{"formula": "α-titanium aluminum carbide 312", "xc": "PBEsol", "unit-cell parameter a [angstrom]": 3.051, "c lattice constant [angstrom]": 18.51, "mass density [g cm⁻³]": 4.331, "average distance from each atom to its closest neighbor [angstrom]": 2.216, "d_min(C–first shell) [angstrom]": 2.060, "maximum first-shell C–neighbour separation r_max [angstrom]": 2.178, "expt.": "a = 3.08, c = 18.58 Å, density = 4.21 g/cm³"}
{"formula": "CdZn4S4Se", "sg": "R3m", "case": "+1.5% biaxial strain in the (0001) plane", "xc": "PBEsol", "unit-cell parameter a [angstrom]": 3.945, "c lattice constant [angstrom]": 47.48, "mass density [g cm⁻³]": 4.525, "average distance from each atom to its closest neighbor [angstrom]": 2.359, "d_min(S–first shell) [angstrom]": 2.315, "maximum first-shell S–neighbour separation r_max [angstrom]": 2.519}
{"formula": "HfZrSe₄", "sg": "P2₁/m, No. 11", "xc": "r2SCAN", "unit-cell parameter a [angstrom]": 7.347, "b lattice parameter [angstrom]": 3.951, "c lattice constant [angstrom]": 9.984, "mass density [g cm⁻³]": 6.940, "average distance from each atom to its closest neighbor [angstrom]": 2.696, "β (conventional cell) [°]": 104.7}
{"formula": "MoWP₂I₂", "sg": "P6̄m2, No. 187", "case": "at 2 GPa", "xc": "PBE+D3(BJ)", "unit-cell parameter a [angstrom]": 3.331, "c lattice constant [angstrom]": 12.12, "mass density [g cm⁻³]": 8.488, "average distance from each atom to its closest neighbor [angstrom]": 2.607, "d_min(W–first shell) [angstrom]": 2.435, "maximum first-shell W–neighbour separation r_max [angstrom]": 2.435}
{"formula": "In₄NPAs₂", "sg": "Pm, No. 6", "case": "Pm order with 46% unlike pairs", "xc": "PBE", "unit-cell parameter a [angstrom]": 6.787, "b lattice parameter [angstrom]": 4.106, "c lattice constant [angstrom]": 7.169, "mass density [g cm⁻³]": 5.438, "average distance from each atom to its closest neighbor [angstrom]": 2.417}
{"formula": "Fe4CoPdNi2", "sg": "Amm2", "case": "+3% biaxial strain in the (001) plane", "xc": "PBEsol", "unit-cell parameter a [angstrom]": 4.260, "b lattice parameter [angstrom]": 5.221, "c lattice constant [angstrom]": 8.542, "mass density [g cm⁻³]": 8.847, "average distance from each atom to its closest neighbor [angstrom]": 2.474, "d_min(Fe–first shell) [angstrom]": 2.465}
{"formula": "Ti₃V₂Si₃", "sg": "P6₃/mcm, No. 193", "xc": "r2SCAN", "unit-cell parameter a [angstrom]": 7.314, "c lattice constant [angstrom]": 4.925, "mass density [g cm⁻³]": 4.800, "average distance from each atom to its closest neighbor [angstrom]": 2.529, "d_min(Ti–first shell) [angstrom]": 2.551, "maximum first-shell Ti–neighbour separation r_max [angstrom]": 3.118}
{"formula": "rutile germanium dioxide", "sg": "P4₂/mnm, No. 136", "case": "-4.5% uniaxial strain along [001]", "xc": "PBE", "unit-cell parameter a [angstrom]": 4.548, "c lattice constant [angstrom]": 2.763, "mass density [g cm⁻³]": 6.080, "maximum first-shell Ge–neighbour separation r_max [angstrom]": 1.982, "mean lateral strain ε_lat [%]": 1.800, "expt.": "unstrained GeO2 (rutile, P42/mnm): a = 4.39, c = 2.86 Å; unstrained GeO2 (tetragonal, P42/mnm): density = 6.24 g/cm³"}
{"formula": "WMo₃S₄Se₄", "sg": "Pm, No. 6", "case": "+2% biaxial strain in the (001) plane", "xc": "rev-vdW-DF2", "unit-cell parameter a [angstrom]": 5.710, "b lattice parameter [angstrom]": 3.299, "c lattice constant [angstrom]": 12.62, "mass density [g cm⁻³]": 6.398, "average distance from each atom to its closest neighbor [angstrom]": 2.468, "d_min(S–first shell) [angstrom]": 2.425}
{"formula": "InS (indium monosulfide)", "case": "free-standing 2D crystal", "xc": "PBEsol", "unit-cell parameter a [angstrom]": 3.832, "average distance from each atom to its closest neighbor [angstrom]": 2.514, "separation of the outermost nuclei along the surface normal [angstrom]": 5.155, "d_min(S–first shell) [angstrom]": 2.514, "maximum first-shell S–neighbour separation r_max [angstrom]": 2.514}
{"formula": "GaAl4P3As2", "sg": "Imm2", "case": "+3% biaxial strain in the (001) plane", "xc": "PBE", "unit-cell parameter a [angstrom]": 4.076, "b lattice parameter [angstrom]": 20.37, "c lattice constant [angstrom]": 5.434, "mass density [g cm⁻³]": 3.094, "average distance from each atom to its closest neighbor [angstrom]": 2.427, "d_min(P–first shell) [angstrom]": 2.409}
{"formula": "Sr3PbV2O9", "sg": "P-62c", "xc": "PBE+U", "unit-cell parameter a [angstrom]": 5.747, "c lattice constant [angstrom]": 15.76}
{"formula": "Ge₂SeTe", "sg": "Cm, No. 8", "case": "Cm order with 50% unlike pairs", "xc": "r2SCAN", "unit-cell parameter a [angstrom]": 13.68, "b lattice parameter [angstrom]": 4.064, "c lattice constant [angstrom]": 11.89, "mass density [g cm⁻³]": 5.659, "average distance from each atom to its closest neighbor [angstrom]": 2.667}
{"formula": "Sr₂TiHfO₆", "sg": "Amm2, No. 38", "xc": "PBE", "unit-cell parameter a [angstrom]": 8.001, "b lattice parameter [angstrom]": 5.765, "c lattice constant [angstrom]": 5.819, "mass density [g cm⁻³]": 6.156, "average distance from each atom to its closest neighbor [angstrom]": 2.087}
{"formula": "Ir2Ni2SiGe3", "sg": "Pm", "case": "at 8 GPa", "xc": "PBEsol", "unit-cell parameter a [angstrom]": 5.397, "b lattice parameter [angstrom]": 3.370, "c lattice constant [angstrom]": 5.898, "mass density [g cm⁻³]": 11.58, "average distance from each atom to its closest neighbor [angstrom]": 2.347, "d_min(Ge–first shell) [angstrom]": 2.339}
{"formula": "SnGe2SiO8", "sg": "Cmmm", "case": "-0.5% uniaxial strain along [100]", "xc": "PBEsol", "unit-cell parameter a [angstrom]": 6.204, "b lattice parameter [angstrom]": 6.343, "c lattice constant [angstrom]": 5.877, "mass density [g cm⁻³]": 6.032, "average distance from each atom to its closest neighbor [angstrom]": 1.859, "d_min(Si–first shell) [angstrom]": 1.779}
{"formula": "TaS2", "case": "sheet", "xc": "PBE", "unit-cell parameter a [angstrom]": 3.382, "average distance from each atom to its closest neighbor [angstrom]": 2.482, "separation of the outermost nuclei along the surface normal [angstrom]": 3.066}
{"formula": "MgZrOs2C4", "sg": "P4mm", "case": "+2% biaxial strain in the (110) plane", "xc": "PBE", "unit-cell parameter a [angstrom]": 3.670, "c lattice constant [angstrom]": 7.442, "mass density [g cm⁻³]": 9.020, "average distance from each atom to its closest neighbor [angstrom]": 1.790, "d_min(Mg–first shell) [angstrom]": 2.163, "maximum first-shell Mg–neighbour separation r_max [angstrom]": 2.163}
{"formula": "NaAgHgO₂", "sg": "I4mm, No. 107", "xc": "PBEsol", "unit-cell parameter a [angstrom]": 3.370, "c lattice constant [angstrom]": 13.45, "mass density [g cm⁻³]": 7.903, "average distance from each atom to its closest neighbor [angstrom]": 2.151}
{"formula": "AlInN2", "sg": "Pmma", "xc": "rev-vdW-DF2", "unit-cell parameter a [angstrom]": 7.004, "b lattice parameter [angstrom]": 3.281, "c lattice constant [angstrom]": 5.907, "mass density [g cm⁻³]": 4.155, "average distance from each atom to its closest neighbor [angstrom]": 1.869}
{"formula": "Zr₂Ti₂CoPt", "sg": "C2/m, No. 12", "case": "-1% biaxial strain in the (100) plane", "xc": "PBEsol", "unit-cell parameter a [angstrom]": 8.698, "b lattice parameter [angstrom]": 5.248, "c lattice constant [angstrom]": 5.220, "mass density [g cm⁻³]": 9.003, "average distance from each atom to its closest neighbor [angstrom]": 2.679, "d_min(Co–first shell) [angstrom]": 2.540}
{"formula": "BaFe₂P₂O₈", "sg": "P1̄, No. 2", "xc": "r2SCAN", "unit-cell parameter a [angstrom]": 4.781, "b lattice parameter [angstrom]": 4.793, "c lattice constant [angstrom]": 8.301, "mass density [g cm⁻³]": 4.572, "average distance from each atom to its closest neighbor [angstrom]": 1.717, "d_min(Ba–first shell) [angstrom]": 2.825}
{"formula": "Pb₃ZrTi₂O₉", "sg": "P4mm, No. 99", "xc": "PBE", "unit-cell parameter a [angstrom]": 3.924, "c lattice constant [angstrom]": 13.99, "mass density [g cm⁻³]": 7.341, "average distance from each atom to its closest neighbor [angstrom]": 2.038}
{"formula": "BaSrRu2O6", "sg": "Amm2", "case": "-0.75% biaxial strain in the (100) plane", "xc": "PBE", "unit-cell parameter a [angstrom]": 7.574, "b lattice parameter [angstrom]": 3.257, "c lattice constant [angstrom]": 10.42, "mass density [g cm⁻³]": 6.755, "average distance from each atom to its closest neighbor [angstrom]": 2.130, "d_min(O–first shell) [angstrom]": 1.958}
{"formula": "W₃MoO₁₂", "sg": "P4, No. 75", "xc": "PBEsol", "unit-cell parameter a [angstrom]": 5.239, "c lattice constant [angstrom]": 7.882, "mass density [g cm⁻³]": 6.443, "average distance from each atom to its closest neighbor [angstrom]": 1.827}
{"formula": "Ti3MoN2", "sg": "Imm2", "case": "-0.75% uniaxial strain along [010]", "xc": "r2SCAN", "unit-cell parameter a [angstrom]": 4.183, "b lattice parameter [angstrom]": 4.148, "c lattice constant [angstrom]": 8.591, "mass density [g cm⁻³]": 5.961, "average distance from each atom to its closest neighbor [angstrom]": 2.027, "d_min(N–first shell) [angstrom]": 1.984}
{"formula": "InGa4Al3Sb8", "sg": "R3m", "xc": "PBEsol", "unit-cell parameter a [angstrom]": 4.376, "c lattice constant [angstrom]": 85.64, "mass density [g cm⁻³]": 5.081, "average distance from each atom to its closest neighbor [angstrom]": 2.664, "d_min(Al–first shell) [angstrom]": 2.669, "maximum first-shell Al–neighbour separation r_max [angstrom]": 2.676}
{"formula": "NbSiC₂", "sg": "P3m1, No. 156", "xc": "PBE", "unit-cell parameter a [angstrom]": 3.218, "c lattice constant [angstrom]": 11.01, "mass density [g cm⁻³]": 4.875, "average distance from each atom to its closest neighbor [angstrom]": 1.974, "d_min(C–first shell) [angstrom]": 1.918, "maximum first-shell C–neighbour separation r_max [angstrom]": 2.090}
{"formula": "Cd2SnO4", "sg": "Fd-3m", "xc": "PBE", "unit-cell parameter a [angstrom]": 9.308, "mass density [g cm⁻³]": 6.713, "average distance from each atom to its closest neighbor [angstrom]": 2.099, "expt.": "a = 9.206 Å (cubic spinel)"}
{"formula": "Fe₂PtNi", "sg": "P4mm, No. 99", "xc": "PBEsol", "unit-cell parameter a [angstrom]": 2.610, "c lattice constant [angstrom]": 21.45, "mass density [g cm⁻³]": 12.46, "average distance from each atom to its closest neighbor [angstrom]": 2.527, "d_min(Fe–first shell) [angstrom]": 2.481, "maximum first-shell Fe–neighbour separation r_max [angstrom]": 2.658}
{"formula": "MgScPtSi", "sg": "P6₃mc, No. 186", "case": "-4.5% uniaxial strain along [1-100]", "xc": "PBEsol", "unit-cell parameter a [angstrom]": 4.174, "c lattice constant [angstrom]": 8.823, "mass density [g cm⁻³]": 7.097, "average distance from each atom to its closest neighbor [angstrom]": 2.568, "d_min(Pt–first shell) [angstrom]": 2.418, "maximum first-shell Pt–neighbour separation r_max [angstrom]": 2.486}
{"formula": "AlAsO4", "sg": "P3121", "case": "+3% biaxial strain in the (0001) plane", "xc": "PBEsol", "unit-cell parameter a [angstrom]": 5.201, "c lattice constant [angstrom]": 11.19, "mass density [g cm⁻³]": 3.151, "average distance from each atom to its closest neighbor [angstrom]": 1.707, "d_min(Al–first shell) [angstrom]": 1.759, "maximum first-shell Al–neighbour separation r_max [angstrom]": 1.761, "expt.": "unstrained AlAsO4 (alarsite, P3121): density = 3.32 g/cm³; unstrained AlAsO4 (hexagonal, P3121): a = 5.04, c = 11.24 Å"}